Simulation summary

Within PBEsol+D3(BJ), the (110) facet of LiHTe (Pmc2$_{1}$) (7.4 Å thick film) is found to have a calculated smallest direct gap of 2.654 eV.

Within HSE, MgHfZrAg (P4mm) is found to have a DOS near E$_{F}$ (about ±0.2 eV) of 0.279 states/eV per atom and a Fermi velocity averaged over the Fermi surface of 6.471 10⁵ m/s.

The (010) facet of Cs$_{2}$BaI$_{4}$ (C2/m) (10.1 Å thick film) was studied in r²SCAN, where its mean nearest-neighbour distance equals 3.484 angstrom, its vertical distance between the film's topmost and bottommost nuclei equals 8.036 angstrom and its closest atom–atom distance equals 3.297 angstrom.

Zr$_{2}$FePtSb$_{2}$ (I$\bar{4}$2d) was studied in r²SCAN, where its calculated E$_{gap}$ equals 1.20 eV.

Within BLYP, CdCo$_{2}$F$_{6}$ (P$\bar{3}$1m) is found to have a calculated energy of the lowest unoccupied state relative to the highest occupied state of 0.306 eV.

Within HSE, Mn substituting for Sb in Y6Sb2As3Te (P-1) (1 in 6) (remark: doubtful: it includes the strain energy of another functional's geometry) is found to have an energy of substitution of 4.94 eV.

Zr$_{6}$GaSb$_{2}$ (P$\bar{6}$2m) was studied in PET-MAD-S 1.6 (machine-learned potential), where its cell volume per atom equals 22.2 Å3/atom.

Neutral $\mathrm{F_{i}}$ in elpasolite Rb$_{2}$NaInF$_{6}$ (30-site supercell, all Δμ = 0 relative to the elemental phases) was studied in SevenNet-0 (machine-learned potential), where its ΔE$_{f}$ equals 0.16 eV.

Within GGA-PBEsol, the (11$\bar{2}$0) facet of CaLaPt$_{4}$In$_{2}$ (P$\bar{6}$m2) (6.9 Å thick film) (remark: doubtful) is found to have a DOS near E$_{F}$ (about ±0.2 eV) of 0.347 states/eV per atom.

Within r²SCAN, $\mathrm{Cl_{Te}}$ in stannite Cu$_{2}$HgSiTe$_{4}$ (1/16 substitution) is found to have a calculated energy of the lowest unoccupied state relative to the highest occupied state of 0.028 eV.

Within rev-vdW-DF2, WMo₃ReS₁₀ (Cm, #8) is found to have a calculated E$_{gap}$ of 0.00 eV.

Within GGA-PBEsol, $\mathrm{N_{O}}$ in Y$_{6}$In$_{2}$CO (Fm$\bar{3}$m) (1/4 substitution) is found to have a DOS near E$_{F}$ (about ±0.4 eV) of 0.368 states/eV per atom.

CoNi$_{2}$Cu$_{3}$ (Pm) was studied in r²SCAN, where its net magnetic moment μ equals 0.47 μB/atom.

Neutral $\mathrm{Zn_{Ag}}$ in IrAg$_{2}$Zn$_{5}$ (C2/m) (32-site supercell, all Δμ = 0 relative to the elemental phases) was studied in HSE (remark: doubtful: it includes the strain energy of another functional's geometry), where its ΔE$_{f}$ equals 0.02 eV.

Within GGA-PBEsol, neutral $\mathrm{V_{Mg}}$ (11-fold site) in Mg$_{4}$Pd$_{5}$Bi$_{4}$ (R3m) (supercell of 52 atoms) is found to have a DOS near E$_{F}$ (about ±0.4 eV) of 0.373 states/eV per atom.

Within rMS-RPBEl, $\mathrm{Mg_{Ag}}$ in W$_{4}$Ag (I4/m) (1/5 substitution) (remark: doubtful: it includes the strain energy of another functional's geometry) is found to have an energy of substitution of -0.79 eV.

Within r²SCAN, Ti7PtAg4 (C2/m) (remark: doubtful: it includes the strain energy of another functional's geometry) is found to have a ΔH$_{f}$ of -0.07 eV atom⁻¹.

The (010) facet of V$_{5}$Ru$_{6}$Zn (Cmmm) (6.3 Å thick film) was studied in SG4, where its work function Φ equals 4.87 eV.

The (110) facet of Ti$_{3}$RhPt$_{2}$ (P4/mmm) (8.0 Å thick film) was studied in GGA-PBEsol, where its work function Φ equals 4.36 eV.

Within HSE, Co$_{2}$Hf$_{3}$Ge$_{4}$ (C2/m) is found to have a calculated E$_{gap}$ of 0.00 eV.

A neutral Sr vacancy in NaSrRu2O6 (Pmc21) (40-atom cell, from the pure elements) was studied in r²SCAN, where its ΔE$_{f}$ equals 7.73 eV.

Within LDA, the (100) surface of MoRh2Co (I4/mmm) (3.8 Å film) is found to have a work function Φ of 4.74 eV.

Within PET-OMAD-S+D3(BJ) (machine-learned potential), $\mathrm{Ti_{V}}$ in VTe$_{2}$H (R3m) (1/13 substitution) is found to have an energy of substitution of -1.24 eV.

Within HSE, Ti$_{5}$Cu$_{2}$Ni (I4/mmm) (remark: doubtful: the average over energy may be far from the value at the Fermi level itself, and can even change the other way) is found to have a DOS near E$_{F}$ (about ±0.4 eV) of 1.116 states/eV per atom.

Within r²SCAN, $\mathrm{W_{Ta}}$ in TaNi$_{6}$Zn (P4/mmm) (1/4 substitution) is found to have an energy of substitution of 1.03 eV.

Within HSE, a neutral Cu vacancy in Ti3Cu (Pm-3n) (32-atom cell) is found to have a DOS near E$_{F}$ (about ±0.4 eV) of 0.730 states/eV per atom.

Within MS0, Pb$_{3}$Hg$_{3}$SeTe$_{5}$ (Cm) (remark: doubtful: it includes the strain energy of another functional's geometry) is found to have a ΔH$_{f}$ of -0.21 eV atom⁻¹.

Within LDA, a freestanding sheet of W$_{4}$MoS$_{7}$Se$_{3}$ (Cm) (1 ML) (remark: doubtful) is found to have an electron affinity (EA) of 4.17 eV.

Neutral $\mathrm{V_{Sr}}$ in Sr$_{2}$TiRuO$_{6}$ (Fm$\bar{3}$m) (supercell of 40 atoms) was studied in r²SCAN, where its DOS near E$_{F}$ (about ±0.4 eV) equals 0.142 states/eV per atom, its spin polarisation in the vicinity of the Fermi level equals -90.23 %, its total spin moment per cell equals 10 μB and its max. atomic spin moment m$_{s}$ equals 1.488 μB.

Within LDA, PbClI (P4/nmm) (remark: doubtful: it includes the strain energy of another functional's geometry) is found to have a ΔH$_{f}$ of -1.28 eV atom⁻¹.

Within HSE, Zn12Sb5As3O24 (P1) (remark: doubtful: it includes the strain energy of another functional's geometry) is found to have a ΔH$_{f}$ of -1.43 eV atom⁻¹.

Neutral $\mathrm{Rh_{W}}$ in Mg$_{3}$WRh$_{4}$ (I4/mmm) (supercell of 32 atoms) was studied in r²SCAN, where its average displacement of first-nearest-neighbor atoms away from the defect site equals 0.045 angstrom and its largest displacement of a host atom equals 0.084 angstrom.